InHf₅ (P4/mmm), Zr substituting for Hf (site 3 of 3), substituted fraction x = 1/20
functional: HISS
density of states within about 0.4 eV of the Fermi energy: 0.692 states/eV per atom

InYSe₃ (P2₁/m)
functional: MACE-MPA-0 (machine-learned potential)
volume: 32.1 A^3/atom